{"formula": "tetragonal Sn4PbSe5", "sg": "I4/m", "case": "+1.2% [100] uniaxial strain", "xc": "PET-MAD-S 1.6 (machine-learned potential)", "elastic strain energy [meV/atom]": 0.866, "σ_uniaxial (tensile > 0) [GPa]": 0.855}
{"formula": "monoclinic Sr2Pt6Si", "sg": "C2/m", "case": "under uniaxial strain of +3% in the [100] direction, other dimensions fixed", "xc": "MACE-MPA-0 (machine-learned potential)", "elastic strain energy [meV/atom]": 9.709, "σ_uniaxial (tensile > 0) [GPa]": 5.259}
{"formula": "Ca7Bi3O2", "sg": "I4/mmm", "case": "+2.4% biaxial strain in the (001) plane", "xc": "HSEsol", "remark": "doubtful", "elastic strain energy [meV/atom]": 6.011}
{"formula": "hexagonal Sr2Au2PAs", "sg": "P-6m2", "case": "+2.4% [11-20] uniaxial strain", "xc": "r2SCAN", "elastic strain energy [meV/atom]": 5.264, "σ_uniaxial (tensile > 0) [GPa]": 2.945}
{"formula": "hexagonal TiZnAl", "sg": "P63/mmc", "case": "+1% [1-100] uniaxial strain", "xc": "HSE06", "elastic strain energy [meV/atom]": 0.987, "σ_uniaxial (tensile > 0) [GPa]": 2.041}
{"formula": "Ruddlesden–Popper Sr3Ti2O7", "sg": "I4/mmm", "case": "-0.75% biaxial strain parallel to (100)", "xc": "r2SCAN", "elastic strain energy [meV/atom]": 1.610, "mean in-plane stress σ_∥ (positive = tensile) [GPa]": -2.518}
{"formula": "hexagonal Mo4AlRuN2", "sg": "P-6m2", "case": "-0.5% [11-20] uniaxial strain", "xc": "MACE-MPA-0 (machine-learned potential)", "elastic strain energy [meV/atom]": 0.245, "σ_uniaxial (tensile > 0) [GPa]": -1.246}
{"formula": "CdGa4P4S", "sg": "R3m", "case": "+0.75% biaxial strain in the (10-10) plane", "xc": "PET-OMAD-S (machine-learned potential)", "elastic strain energy [meV/atom]": 1.107, "mean in-plane stress σ_∥ (positive = tensile) [GPa]": 1.106}